Formula; System; Method; Remark; Result
reaction Rh(cod)(Cp)* → Rh(cyclo[CCH2CH2CHCHCH2CH2CH])(Cp)* + H* on Rh(211) precovered with 7.9 O per nm²; 1.78 nm² cell, cod: 1,5-cyclooctadiene; harmonic transition-state theory on optB88-vdW//rev-vdW-DF2; "the same calculation in rev-vdW-DF2 missed its lab check on clean surfaces' barriers; the barrier may be too high, as the path starts above the reactants' lowest state; the layer rearranges into a higher form than its reference, and a lower one may exist; may be too fast, as any rise to the separated fragments isn't counted"; log10 of the reactive sticking probability at 300 °C, assuming no blocking by the layer -3.8
reaction Ru(C6H6)(chd)* → Ru(cyclo[CH2CHCHCHCHCH])(C6H6)* + H* on Ru(10-15) precovered with 5.9 O per nm²; 1.69 nm² cell, chd: 1,3-cyclohexadiene; harmonic transition-state theory on rev-vdW-DF2; "this method missed its lab check on clean surfaces' barriers; the barrier may be far too high, as the path may not begin at the reactant's lowest pose; the layer rearranges into a higher form than its reference, and a lower one may exist; the search may have missed a lower arrangement of the layer; the barrier may be too low, as DFT didn't follow the whole path; may be too fast, as any rise to the separated fragments isn't counted"; log10 of the reactive sticking probability at 300 °C, assuming no blocking by the layer 0.0
decomposition of surface-bound (CH3)2NNH2 to surface-bound CH3N(CH2)NH2 and H on Mo(110) with 3.6 coadsorbed PF3 per nm²; A = 1.12 nm²; harmonic transition-state theory on rev-vdW-DF2; "this method missed its lab check on clean surfaces' barriers; any barrier to entering the layer is left out; may be too fast, as any rise to the separated fragments isn't counted"; log10 of the reactive sticking probability at 300 °C, assuming no blocking by the layer 0.0
reaction Ru(dmbd)(CO)3* → Ru(CO)3* + dmbd* on Al-terminated RuAl(100) precovered with 4.3 C2H5 per nm²; 1.61 nm² cell, dmbd: 2,3-dimethylbutadiene; harmonic transition-state theory on RPBE//rev-vdW-DF2; "a lower path may have been missed; DFT didn't follow the whole path; may be too fast, as any rise to the separated fragments isn't counted"; log10 of the reactive sticking probability at 300 °C, assuming no blocking by the layer -32.6
the reaction Ir(cod)(Cp)* → Ir(cyclo[CCH2CH2CHCHCH2CH2CH])(Cp)* + H* on Ir(211) precovered with 7.7 NH per nm²; 1.82 nm² cell, cod: 1,5-cyclooctadiene; harmonic transition-state theory on r2SCAN+rVV10//rev-vdW-DF2; "the same calculation in rev-vdW-DF2 missed its lab check on clean surfaces' barriers; any barrier to entering the layer is left out; may be too fast, as any rise to the separated fragments isn't counted"; log10 of the reactive sticking probability at 300 °C, assuming no blocking by the layer -0.9
Ni(CO)4_ad → Ni(CO)3_ad + CO_ad on I-precovered NiSi2(111) (Si-term., 5.2 I_ad/nm²); A = 1.15 nm²; harmonic transition-state theory on RPBE//rev-vdW-DF2; "only an estimate, as no saddle converged; may be too fast, as any rise to the separated fragments isn't counted"; log10 of the reactive sticking probability at 300 °C, assuming no blocking by the layer -29.0
reaction Cu(Me-amd)* → Cu* + Me-amd* on Al-terminated θ-CuAl2(001) precovered with 6.8 CH3 per nm²; 1.46 nm² cell, Me-amd: N,N'-dimethylacetamidinate; harmonic transition-state theory on rev-vdW-DF2; "this method missed its lab check on clean surfaces' barriers; the saddle has no imaginary mode on a rigid slab; the surface itself rearranges; the layer rearranges into a higher form than its reference, and a lower one may exist; may be too fast, as any rise to the separated fragments isn't counted"; log10 of the reactive sticking probability at 300 °C, assuming no blocking by the layer 0.0
SiH3N(CH3)2* → N(CH3)2* + SiH3* on silicon-terminated tetragonal MoSi2(112) with 16.9 preadsorbed Si atoms/nm²; A = 1.24 nm²; harmonic transition-state theory on rev-vdW-DF2; "this method missed its lab check on clean surfaces' barriers; the layer has a lower arrangement that the search missed; the surface itself rearranges; the layer rearranges into a lower form than its reference; may be too fast, as any rise to the separated fragments isn't counted"; base-10 logarithm of the reactive sticking coefficient at 300 °C -0.1
SiH3N(CH3)2* → SiH2N(CH3)2* + H* on I-precovered, Si-terminated TaSi2(10-12) (6.5 I/nm²); A = 1.53 nm²; harmonic transition-state theory on RPBE//rev-vdW-DF2; "the surface itself rearranges; the search may have missed a lower arrangement of the layer; may be too fast, as any rise to the separated fragments isn't counted"; log10 of the reactive sticking probability at 300 °C, assuming no blocking by the layer -36.1
SiH2I2(ad) → SiH2I(ad) + I(ad) on Ni/Si-terminated NiSi(111) precovered with 7.8 × 10¹⁴ Ni atoms/cm²; A = 1.16 nm²; harmonic transition-state theory on rev-vdW-DF2; "this method missed its lab check on clean surfaces' barriers; the path may rise further; only an estimate, as no saddle converged; further bonds break past the saddle"; base-10 logarithm of the reactive sticking coefficient at 300 °C 0.0